Calculated properties

We ran DFT-PBEsol on polar orthorhombic (Pca21) Hf0.5Zr0.5O2 with Ce on 6.25% of the cation sites ((111) film at -3% biaxial strain, one quasi-random Hf15Zr15Ce2O64 cell, uniform polarization reversal with oxygen crossing the cation planes, through Pbcm) (remark: the same calculation in r2SCAN+rVV10 missed its lab check; real films switch at far lower fields) and found that its intrinsic coercive field from the path's steepest slope (forward) is 16.0 MV/cm and its intrinsic coercive field from the path's steepest slope (backward) is 14.5 MV/cm. When polar orthorhombic (Pca21) ZrO2 with Ca on 3.12% of the cation sites and compensating vacancies on 1.56% of the O sites ((111) film at +2% biaxial strain, one quasi-random Zr31CaO63 cell, uniform polarization reversal with the polar and spacer layers swapping roles) is calculated with DFT (LDA) (remark: the same calculation in r2SCAN+rVV10 missed its lab check; real films switch at far lower fields), the intrinsic coercive field from the path's steepest slope (forward) is 7.6 MV/cm and the intrinsic coercive field from the path's steepest slope (backward) is 5.2 MV/cm. We ran DFT-r2SCAN on wurtzite-structure GaN with 8.33% of its cation sites occupied by Gd ((0001)-oriented film at +2% epitaxial strain, biaxial, one Ga44Gd4N48 special quasirandom structure, uniform switching through the hexagonal layered (h-BN-type) phase) (remark: the same calculation in r2SCAN+rVV10 missed its lab check; real films switch at far lower fields) and found that its intrinsic coercive field from the path's steepest slope (forward) is 35.1 MV/cm and its intrinsic coercive field from the path's steepest slope (backward) is 35.1 MV/cm. We ran r²SCAN+rVV10 on germanium-doped Hf0.5Zr0.5O2 in the polar Pca2_1 phase, Ge on 6.25% of cation sites ((111)-oriented film at 0% epitaxial strain, biaxial, one Hf15Zr15Ge2O64 special quasirandom structure, uniform switching in which polar layers become spacers and vice versa) (remark: this method missed its lab check; another path to the same state is lower; real films switch at far lower fields) and found that its intrinsic coercive field from the path's steepest slope (forward) is 9.7 MV/cm and its intrinsic coercive field from the path's steepest slope (backward) is 10.0 MV/cm. We ran r²SCAN+rVV10 on titanium-doped Hf0.5Zr0.5O2 in the polar Pca2_1 phase, Ti on 6.25% of cation sites (ε = -3% (biaxial), (111) film, Hf15Zr15Ti2O64 SQS supercell, uniform P reversal, oxygen moving across the cation planes via a Pbcm structure) (remark: this method missed its lab check; real films switch at far lower fields) and found that its intrinsic coercive field from the path's steepest slope (forward) is 13.2 MV/cm and its intrinsic coercive field from the path's steepest slope (backward) is 12.6 MV/cm. We ran DFT (LDA) on the polar Pca2₁ phase of HfO2 with 6.25 cat.% Al and 6.25 cat.% Ta (zero stress, single Hf28Al2Ta2O64 SQS, homogeneous polarization switching via the tetragonal phase) (remark: the same calculation in r2SCAN+rVV10 missed its lab check; the tetragonal structure is distorted; real films switch at far lower fields) and found that its intrinsic coercive field from the path's steepest slope (forward) is 14.1 MV/cm and its intrinsic coercive field from the path's steepest slope (backward) is 16.5 MV/cm. We ran DFT (LDA) on wurtzite GaN with Be on 8.33% of the cation sites and O on 8.33% of the anion sites (stress-free, one quasi-random Ga44Be4N44O4 cell, uniform polarization reversal through the layered hexagonal structure) (remark: the same calculation in r2SCAN+rVV10 missed its lab check; real films switch at far lower fields) and found that its intrinsic coercive field from the path's steepest slope (forward) is 36.1 MV/cm and its intrinsic coercive field from the path's steepest slope (backward) is 36.5 MV/cm. We ran r²SCAN+rVV10 on polar orthorhombic (Pca21) ZrO2 with Ge on 6.25% of the cation sites (stress-free, one quasi-random Zr30Ge2O64 cell, uniform polarization reversal through the tetragonal structure) (remark: this method missed its lab check; the path passes a structure below both polar states; real films switch at far lower fields) and found that its intrinsic coercive field from the path's steepest slope (forward) is 10.1 MV/cm and its intrinsic coercive field from the path's steepest slope (backward) is 8.0 MV/cm. We ran r²SCAN+rVV10 on polar orthorhombic (Pca21) HfO2 with Ni on 9.38% of the cation sites and compensating vacancies on 4.69% of the O sites (stress-free, one quasi-random Hf29Ni3O61 cell, uniform polarization reversal with oxygen crossing the cation planes, through Pbcm) (remark: this method missed its lab check; real films switch at far lower fields) and found that its intrinsic coercive field from the path's steepest slope (forward) is 23.2 MV/cm and its intrinsic coercive field from the path's steepest slope (backward) is 11.7 MV/cm. When polar orthorhombic (Pca21) HfO2 with Gd on 6.25% of the cation sites and Nb on 6.25% of the cation sites (stress-free, one quasi-random Hf28Gd2Nb2O64 cell, uniform polarization reversal with the polar and spacer layers swapping roles) is calculated with DFT (LDA) (remark: the same calculation in r2SCAN+rVV10 missed its lab check; another path to the same state is lower; real films switch at far lower fields), the intrinsic coercive field from the path's steepest slope (forward) is 18.4 MV/cm and the intrinsic coercive field from the path's steepest slope (backward) is 19.0 MV/cm. We ran DFT (LDA) on zinc-doped ZrO2 in the polar Pca2_1 phase, Zn on 6.25% of cation sites with compensating V_O on 3.12% of O sites (zero stress, single Zr30Zn2O62 SQS, homogeneous polarization switching via the tetragonal phase) (remark: the same calculation in r2SCAN+rVV10 missed its lab check; real films switch at far lower fields) and found that its intrinsic coercive field from the path's steepest slope (forward) is 6.4 MV/cm and its intrinsic coercive field from the path's steepest slope (backward) is 7.8 MV/cm. We ran DFT-r2SCAN on germanium-doped Hf0.5Zr0.5O2 in the polar Pca2_1 phase, Ge on 9.38% of cation sites (zero stress, single Zr15Hf14Ge3O64 SQS, homogeneous polarization switching via the tetragonal phase) (remark: the same calculation in r2SCAN+rVV10 missed its lab check; real films switch at far lower fields) and found that its intrinsic coercive field from the path's steepest slope (forward) is 9.6 MV/cm and its intrinsic coercive field from the path's steepest slope (backward) is 6.7 MV/cm. When wurtzite AlN with Dy on 8.33% of the cation sites (stress-free, one quasi-random Al44Dy4N48 cell, uniform polarization reversal through the layered hexagonal structure) is calculated with DFT-r2SCAN (remark: the same calculation in r2SCAN+rVV10 missed its lab check; real films switch at far lower fields), the intrinsic coercive field from the path's steepest slope (forward) is 30.4 MV/cm and the intrinsic coercive field from the path's steepest slope (backward) is 29.8 MV/cm. We ran DFT-r2SCAN on wurtzite AlN with B on 8.33% of the cation sites ((0001) film at -2% biaxial strain, one quasi-random Al44B4N48 cell, uniform polarization reversal through the layered hexagonal structure) (remark: the same calculation in r2SCAN+rVV10 missed its lab check; real films switch at far lower fields) and found that its intrinsic coercive field from the path's steepest slope (forward) is 46.4 MV/cm and its intrinsic coercive field from the path's steepest slope (backward) is 46.7 MV/cm. When tellurium-doped Hf0.5Zr0.5O2 in the polar Pca2_1 phase, Te on 6.25% of cation sites (zero external stress, single Hf15Zr15Te2O64 SQS cell, concerted ferroelectric switching by O migration across the cation layers via Pbcm) is calculated with DFT (LDA) (remark: the same calculation in r2SCAN+rVV10 missed its lab check; real films switch at far lower fields), the intrinsic coercive field from the path's steepest slope (forward) is 17.3 MV/cm and the intrinsic coercive field from the path's steepest slope (backward) is 17.5 MV/cm. We ran DFT (LDA) on gallium-doped ZrO2 in the polar Pca2_1 phase, Ga on 6.25% of cation sites with compensating V_O on 1.56% of O sites (zero external stress, single Zr30Ga2O63 SQS cell, concerted ferroelectric switching by O migration across the cation layers via Pbcm) (remark: the same calculation in r2SCAN+rVV10 missed its lab check; real films switch at far lower fields) and found that its intrinsic coercive field from the path's steepest slope (forward) is 15.4 MV/cm and its intrinsic coercive field from the path's steepest slope (backward) is 13.7 MV/cm. When wurtzite-structure GaN with 8.33% of its cation sites occupied by La ((0001)-oriented film at +3% epitaxial strain, biaxial, one Ga44La4N48 special quasirandom structure, uniform switching through the hexagonal layered (h-BN-type) phase) is calculated with DFT (LDA) (remark: the same calculation in r2SCAN+rVV10 missed its lab check; real films switch at far lower fields), the intrinsic coercive field from the path's steepest slope (forward) is 32.3 MV/cm and the intrinsic coercive field from the path's steepest slope (backward) is 32.0 MV/cm. We ran DFT-PBEsol on magnesium-doped Hf0.5Zr0.5O2 in the polar Pca2_1 phase, Mg on 3.12% of cation sites with compensating V_O on 1.56% of O sites (-3% biaxially strained (001) film, disorder represented by a single Zr16Hf15MgO63 SQS, concerted polarization flip along the tetragonal pathway) (remark: the same calculation in r2SCAN+rVV10 missed its lab check; real films switch at far lower fields) and found that its intrinsic coercive field from the path's steepest slope (forward) is 11.1 MV/cm and its intrinsic coercive field from the path's steepest slope (backward) is 10.2 MV/cm. When polar orthorhombic (space group No. 29) HfO2 co-substituted with Al (6.25% of cation sites) and Y (6.25% of cation sites) plus compensating O-site vacancies (3.12% of O sites) (zero external stress, single Hf28Al2Y2O62 SQS cell, concerted ferroelectric switching by O migration across the cation layers via Pbcm) is calculated with r²SCAN+rVV10 (remark: this method missed its lab check; the polar phase is strongly distorted; real films switch at far lower fields), the intrinsic coercive field from the path's steepest slope (forward) is 16.0 MV/cm and the intrinsic coercive field from the path's steepest slope (backward) is 13.9 MV/cm. When polar orthorhombic (Pca21) ZrO2 with Ti on 6.25% of the cation sites ((111) film at 0% biaxial strain, one quasi-random Zr30Ti2O64 cell, uniform polarization reversal through the tetragonal structure) is calculated with DFT-r2SCAN (remark: the same calculation in r2SCAN+rVV10 missed its lab check; real films switch at far lower fields), the intrinsic coercive field from the path's steepest slope (forward) is 7.8 MV/cm and the intrinsic coercive field from the path's steepest slope (backward) is 9.4 MV/cm. We ran DFT-r2SCAN on gadolinium-doped ZrO2 in the polar Pca2_1 phase, Gd on 6.25% of cation sites with compensating V_O on 1.56% of O sites (ε = -2% (biaxial), (111) film, Zr30Gd2O63 SQS supercell, uniform P reversal, oxygen moving across the cation planes via a Pbcm structure) (remark: the same calculation in r2SCAN+rVV10 missed its lab check; the polar phase is strongly distorted; real films switch at far lower fields) and found that its intrinsic coercive field from the path's steepest slope (forward) is 14.0 MV/cm and its intrinsic coercive field from the path's steepest slope (backward) is 13.6 MV/cm. When scandium-doped ZrO2 in the polar Pca2_1 phase, Sc on 6.25% of cation sites with compensating V_O on 1.56% of O sites (-1% biaxially strained (111) film, disorder represented by a single Zr30Sc2O63 SQS, concerted polarization flip along the tetragonal pathway) is calculated with DFT-r2SCAN (remark: the same calculation in r2SCAN+rVV10 missed its lab check; probably an upper bound; real films switch at far lower fields), the intrinsic coercive field from the path's steepest slope (forward) is 8.5 MV/cm and the intrinsic coercive field from the path's steepest slope (backward) is 7.2 MV/cm. We ran DFT-r2SCAN on wurtzite AlN with Sc on 50% of the cation sites (stress-free, one quasi-random Al24Sc24N48 cell, uniform polarization reversal through the layered hexagonal structure) (remark: the same calculation in r2SCAN+rVV10 missed its lab check; real films switch at far lower fields) and found that its intrinsic coercive field from the path's steepest slope (forward) is 4.8 MV/cm and its intrinsic coercive field from the path's steepest slope (backward) is 4.1 MV/cm. We ran DFT (LDA) on Sn-doped, O-deficient polar orthorhombic Pca2_1 HfO2 with Sn on 6.25% of cation sites and uncompensated vacancies on 1.56% of O sites (zero external stress, single Hf30Sn2O63 SQS cell, concerted ferroelectric switching by O migration across the cation layers via Pbcm) (remark: the same calculation in r2SCAN+rVV10 missed its lab check; real films switch at far lower fields) and found that its intrinsic coercive field from the path's steepest slope (forward) is 16.3 MV/cm and its intrinsic coercive field from the path's steepest slope (backward) is 17.4 MV/cm. When yttrium-doped Hf0.5Zr0.5O2 in the polar Pca2_1 phase, Y on 6.25% of cation sites with compensating V_O on 1.56% of O sites ((001)-oriented film at -1% epitaxial strain, biaxial, one Hf15Zr15Y2O63 special quasirandom structure, uniform switching in which polar layers become spacers and vice versa) is calculated with DFT-PBEsol (remark: the same calculation in r2SCAN+rVV10 missed its lab check; real films switch at far lower fields), the intrinsic coercive field from the path's steepest slope (forward) is 10.4 MV/cm and the intrinsic coercive field from the path's steepest slope (backward) is 7.6 MV/cm. We ran DFT (LDA) on the polar Pca2₁ phase of Hf0.5Zr0.5O2 with 6.25 cat.% In and 6.25 cat.% Ta (stress-free cell, one SQS of composition Hf14Zr14In2Ta2O64, uniform +P to -P reversal, polar ↔ spacer layers) (remark: the same calculation in r2SCAN+rVV10 missed its lab check; another path to the same state is lower; real films switch at far lower fields) and found that its intrinsic coercive field from the path's steepest slope (forward) is 18.8 MV/cm and its intrinsic coercive field from the path's steepest slope (backward) is 18.5 MV/cm. When germanium-doped ZrO2 in the polar Pca2_1 phase, Ge on 6.25% of cation sites (ε = -2% (biaxial), (001) film, Zr30Ge2O64 SQS supercell, uniform P reversal, oxygen moving across the cation planes via a Pbcm structure) is calculated with DFT-PBEsol (remark: the same calculation in r2SCAN+rVV10 missed its lab check; real films switch at far lower fields), the intrinsic coercive field from the path's steepest slope (forward) is 13.2 MV/cm and the intrinsic coercive field from the path's steepest slope (backward) is 13.3 MV/cm. When the polar Pca2₁ phase of HfO2 with 12.5 cat.% La and 12.5 cat.% Nb (stress-free cell, one SQS of composition Hf24La4Nb4O64, uniform +P to -P reversal, polar ↔ spacer layers) is calculated with DFT-PBEsol (remark: the same calculation in r2SCAN+rVV10 missed its lab check; real films switch at far lower fields), the intrinsic coercive field from the path's steepest slope (forward) is 4.8 MV/cm and the intrinsic coercive field from the path's steepest slope (backward) is 8.4 MV/cm. We ran DFT-PBEsol on wurtzite GaN with Zn on 8.33% of the cation sites and Si on 8.33% of the cation sites (stress-free, one quasi-random Ga40Zn4Si4N48 cell, uniform polarization reversal through the layered hexagonal structure) (remark: the same calculation in r2SCAN+rVV10 missed its lab check; real films switch at far lower fields) and found that its intrinsic coercive field from the path's steepest slope (forward) is 39.2 MV/cm and its intrinsic coercive field from the path's steepest slope (backward) is 40.2 MV/cm. When polar orthorhombic (space group No. 29) Hf0.5Zr0.5O2 co-substituted with La (3.12% of cation sites) and Y (3.12% of cation sites) plus compensating O-site vacancies (1.56% of O sites) (stress-free cell, one SQS of composition Hf15Zr15LaYO63, uniform +P to -P reversal, polar ↔ spacer layers) is calculated with r²SCAN+rVV10 (remark: this method missed its lab check; another path to the same state is lower; real films switch at far lower fields), the intrinsic coercive field from the path's steepest slope (forward) is 16.4 MV/cm and the intrinsic coercive field from the path's steepest slope (backward) is 14.2 MV/cm. We ran DFT (LDA) on polar orthorhombic (Pca21) ZrO2 with Sb on 12.5% of the cation sites and compensating vacancies on 3.12% of the O sites (stress-free, one quasi-random Zr28Sb4O62 cell, uniform polarization reversal with the polar and spacer layers swapping roles) (remark: the same calculation in r2SCAN+rVV10 missed its lab check; real films switch at far lower fields) and found that its intrinsic coercive field from the path's steepest slope (forward) is 7.7 MV/cm and its intrinsic coercive field from the path's steepest slope (backward) is 5.7 MV/cm. When polar orthorhombic (space group No. 29) ZrO2 co-substituted with Y (6.25% of cation sites) and Sc (6.25% of cation sites) plus compensating O-site vacancies (3.12% of O sites) (zero external stress, single Zr28Y2Sc2O62 SQS cell, concerted ferroelectric switching by O migration across the cation layers via Pbcm) is calculated with DFT-r2SCAN (remark: the same calculation in r2SCAN+rVV10 missed its lab check; a more distorted form of the stress-free polar phase is lower; real films switch at far lower fields), the intrinsic coercive field from the path's steepest slope (forward) is 17.9 MV/cm and the intrinsic coercive field from the path's steepest slope (backward) is 17.9 MV/cm.